At the vdW-DF-cx level, NiAs-type NiTe (P6₃/mmc) (+1% biaxial strain in the (0001) plane) (remark: without LO-TO splitting) shows a highest-frequency Γ mode without LO–TO splitting of 217 cm^-1.

At the revPBE+D3(BJ) level, Mg4As2Se (P-6m2) shows a heat of formation of -0.5 eV per atom.